an unsupported 5-cation-layer (111) slab cleaved from ferroelectric o-ZrO2 (Pca21) (polarization along c, HCl adsorbed on both sides, 1 per side per 46 Å² surface cell) was studied in one-shot HSE06 on r2SCAN+rVV10 orbitals and geometries (remark: not checked against measurements; it may have no barrier to the lower form; sensitive to the arrangement of H; only metastable; the k-mesh can miss a band edge), where its E_vac − E_CBM(bulk) at the positive polar face equals 2.68 eV. Within optB88-vdW on rev-vdW-DF2 geometries, an ordered monolayer of the phosphonic acid C12H24F3O3P (R-PO(OH)2 → RPO3H* + H*, R = 12,12,12-trifluorododecyl, H* on a surface anion) on wurtzite ZnO, clean (10-10) surface (remark: not checked against measurements; a small difference, which magnifies errors; at one density or more, protons moved, so the layer isn't quite the equation's product) is found to have a differential reaction energy per molecule from 2.39 to 2.98 molecules/nm² (negative = favorable) of -4.9 eV and a differential reaction energy per molecule from 2.98 to 3.98 molecules/nm² (negative = favorable) of -3.6 eV. Within HSE06 hybrid DFT, a substitutional Be impurity adjacent to a substitutional B impurity in carbon in Fd-3m (charge 0, spin 1/2, about Cs symmetry, nucleus: C with 4 C at 1.53 to 1.56 Å, 2.43 Å from the atom with the most spin) (remark: probably depends on the cell's size) is found to have a smallest-magnitude principal value of the ¹³C hyperfine tensor of 7.29 MHz, a ¹³C hyperfine tensor eigenvalue with the second-largest absolute value of 7.55 MHz, a largest-magnitude principal value of the ¹³C hyperfine tensor of 21.6 MHz and a part of the ¹³C hyperfine constant a_iso due to core-electron spin polarization of -5.02 MHz. thermal ALD of NiSi on Ni/Si-terminated NiSi(010) (axes b < a < c) from NiCp2, then SiH3N(CH3)2 (doses: 10 Pa for 2 s then 100 Pa for 10 s, with 5 s purges) was studied in a mean-field microkinetic model on rev-vdW-DF2 (worse than guessing on published processes) (remark: this model missed its lab check; growth from the precursor alone may be false; the model has no sink for the precursor's carbon, so any that stays limits growth; no growth of NiSi, with solid C favoured; that may be false, as this functional puts deposition too far uphill), where its net growth per cycle of nickel at a deposition temperature of 200 °C equals 0.00 atoms/nm², its net growth per cycle of silicon at a deposition temperature of 200 °C equals 0.00 atoms/nm², its net growth per cycle of nickel at a deposition temperature of 300 °C equals 0.00 atoms/nm², its net growth per cycle of silicon at a deposition temperature of 300 °C equals 0.00 atoms/nm², its net growth per cycle of nickel at a deposition temperature of 400 °C equals 0.033 atoms/nm² and its net growth per cycle of silicon at a deposition temperature of 400 °C equals 0.066 atoms/nm². a single Bi adatom on Mg(0001) was studied in transition-state theory on RPBE with r2SCAN+rVV10's prefactor (remark: the same calculation in r2SCAN+rVV10 missed its lab check on barriers), where its adatom hop rate per path along the easy diffusion direction at 25 °C equals 5.4e+10 s⁻¹. Within HSE06 ΔSCF on r2SCAN+rVV10 geometries, a surface Hf atom (bonded to 5 O, and to Cl of the adsorbate; 0.7 Å below the adsorbate-free surface's top heavy atom) beside the adsorbed product of the step SiCl3* → SiCl2* + Cl* (earlier: Si2Cl6 dissociates at its bond to SiCl3; SiCl3 = trichlorosilyl) on pristine (-111) facet of m-HfO2 (adsorbed at an areal density of 0.76/nm²) (remark: its lab check passed, but had no case like this; the product may have lower forms; less sure for a transition metal in a compound) is found to have a Hf 4f7/2 binding energy shift relative to the substrate peak of -0.11 eV. A surface F atom (bonded to Al; 0.1 Å below the adsorbate-free surface's top heavy atom; one of 5 alike) beside intact adsorbed HNMe2 on AlN(0001), with three F for every four top Al atoms (coverage 1.00 per nm²) was studied in r2SCAN ΔSCF on r2SCAN+rVV10 geometries (remark: its lab check passed, but had no case like this; the slab has an unscreened polarization field; the slab's own field lowers the top's lines by roughly 0.55 eV against the substrate's; a bond of the surface opens), where its F 1s binding energy (referenced to the vacuum level of the adsorbate-free surface, calibrated to one measured line) equals 690.48 eV. Within RPBE on rescaled rev-vdW-DF2 geometries, S adsorbed on Co/Si-terminated CoSi2(110) (sulfur in the energetically favored site, area density 1.2 nm⁻²) (remark: the same calculation in rev-vdW-DF2 missed its lab check on pure metals) is found to have a ΔE_ads for H2S(g) + * → S* + H2(g) (negative if exothermic) of -0.86 eV. Within HSE06 hybrid DFT, a regular Hf atom (as a self-trapping site) near the interface of amorphous HfO2 on amorphous In3GaZn2O8 (interface 2, depth 4.0 Å into a-HfO2, 5 oxygen neighbors) (remark: one site in one model; shallow levels aren't counted) is found to have a stable defect charge from VBM to CBM of amorphous In3GaZn2O8 of 0.00 e. A Cr-on-B substitution in boron nitride in F-43m (net magnetization 3 μB (q = 0), 4 μB (q = -1)) was studied in r2SCAN meta-GGA (remark: such values missed their lab check), where its emission linewidth at 0 K for hole capture by the -1 charge state equals 0.51 eV. An Os-on-Mg substitution in magnesia (charge +2, spin 1, about D4h symmetry, nucleus: Os with 6 O at 1.98 to 2.05 Å, part of the defect and with the most spin) was studied in PBEsol on HSE06 geometries (remark: transition-metal guests' couplings missed their lab check; the orbital term is left out, and may be large; the isotropic part lacks core polarization), where its axial part b of the ¹⁸⁹Os hyperfine interaction (A∥ = a_iso + 2b) equals 42.1 MHz. An H atom (of a hydroxyl; nearest O at 0.985 and 1.70 Å; its O has Ga at 1.89 Å (which has 5 O), Zn at 1.95 Å (4 O)) at interstitial H (charge -1; as a hydroxyl; nearest metals Zn at 2.4 Å, Zn at 2.5 Å, Ga at 2.5 Å, In at 2.8 Å and Ga at 3.0 Å) in In-Ga-Zn oxide (amorphous, 2:1:3 metal atomic ratio) was studied in HSE06 on r2SCAN geometries (remark: such values missed their lab check, which had only other elements; a learned potential made the glass; metals trap two of the electrons, and in HSE06 such forms are almost never as stable as charge +1; includes a lasting rearrangement of the glass), where its ²H quadrupolar coupling constant (C_Q) equals 0.226 MHz and its asymmetry parameter of the nuclear quadrupole interaction equals 0.11.